DFT results

Calculations on LiH2N in P-421m with PBE+D3(BJ) yield an energy relative to the I-4 structure of 15.88 meV/atom. Calculations on defect stannite zinc indium selenide in I-42m with r2SCAN+D3(BJ) (remark: doubtful: it includes the strain energy of another functional's geometry) yield an energy relative to the I-4 structure of 0.51 meV/atom.